{"compound": "tetragonal LiZn2InS4", "space_group": "I-42m", "method": "DFT-HSE06", "calculated minimum direct band gap [eV]": 3.27, "calculated band-gap energy (incl. SOC) [eV]": 3.24}
{"compound": "Y7ScO12", "space_group": "C2/c", "method": "r2SCAN0", "high-frequency dielectric constant": 3.46, "lowest optical phonon frequency at Γ [cm⁻¹]": 115, "maximum zone-center phonon frequency with LO-TO splitting [cm⁻¹]": 652}
{"compound": "cubic La3Ga5O12 (lanthanum gallium garnet)", "space_group": "Ia-3d", "system": "(110) surface plane", "method": "DFT-r2SCAN", "γ_surf [J m-2]": 1.20}
{"compound": "rhombohedral Ca3WO6 (tricalcium tungstate)", "space_group": "R-3", "system": "(21-34) surface plane", "method": "r2SCAN+rVV10", "VBM depth below vacuum [eV]": 4.49}
{"compound": "CaAu6Si2", "space_group": "P4/mmm", "method": "DFT-r2SCAN", "calculated electronic band gap [eV]": 0.00}
{"compound": "La2SiP", "space_group": "Cmcm", "method": "DFT-r2SCAN", "remark": "without scattering by electrons; metallic, and in good metals electrons carry most of the heat; the lattice part leaves out scattering by electrons, so may be too high", "κph,a (600 K, r2SCAN BTE) [W m-1 K-1]": 5.65, "κph(600 K) parallel to b from the Peierls–Boltzmann equation at the r²SCAN level [W m-1 K-1]": 1.93, "lattice thermal conductivity κL in the c direction at 600 K from the phonon BTE with the r2SCAN functional [W m-1 K-1]": 5.19, "average lattice thermal conductivity κL at 600 K without isotope scattering (Boltzmann transport equation, r2SCAN) [W m-1 K-1]": 4.26, "maximum directional lattice thermal conductivity at 600 K from the Boltzmann transport equation with r2SCAN [W m-1 K-1]": 5.65}
{"compound": "orthorhombic Y2Se5", "space_group": "Cmcm", "method": "r2SCAN+rVV10", "formation energy [eV per atom]": -1.57}
{"compound": "orthorhombic Sr4Cu3Mn2O4S4", "space_group": "Ibam", "method": "DFT-r2SCAN", "volume per atom [Å³/atom]": 16.1}
{"compound": "rhombohedral CoNi3Ga", "space_group": "R-3m", "method": "DFT-r2SCAN", "largest atom-resolved magnetic moment [Bohr magnetons]": 1.63, "μ_0M_s [T]": 0.54, "unsigned degree of spin polarisation at EF [%]": 41, "energy of the lowest non-ferromagnetic order relative to the ferromagnetic state [meV per magnetic atom]": 9}
{"compound": "Ti2NbZn", "space_group": "Fm-3m", "method": "r2SCAN+rVV10", "ρ [g cm⁻³]": 6.55, "energy relative to the most stable decomposition products [meV per atom]": 87, "E_coh per atom [eV per atom]": 4.62, "D(EF) [per eV per atom]": 1.00}
{"compound": "tetragonal MnNi5", "space_group": "P4/mmm", "method": "DFT-r2SCAN", "volume per atom [Å³/atom]": 11.0}
{"compound": "Ag2ZnGeTe4", "space_group": "I-4", "method": "r2SCAN+rVV10", "formation energy [eV per atom]": -0.18}
{"compound": "orthorhombic Ru5CuAl6", "space_group": "Immm", "method": "DFT-r2SCAN", "ρ [g cm⁻³]": 7.66, "energy relative to the most stable decomposition products [meV per atom]": -8, "E_coh per atom [eV per atom]": 5.45, "D(EF) [per eV per atom]": 0.40}
{"compound": "rhombohedral SrCu4As2", "space_group": "R-3m", "method": "rev-vdW-DF2", "formation energy [eV per atom]": -0.36}
{"compound": "monoclinic Dy2O2(SO4) (dysprosium oxysulfate)", "space_group": "C2/c", "method": "r2SCAN+rVV10", "remark": "4f moments left out", "net magnetization [μB per atom]": 0.00}
{"compound": "(10-14) rhombohedral Zr3ON surface", "space_group": "R-3", "method": "DFT-r2SCAN", "work function Φ [eV]": 2.86}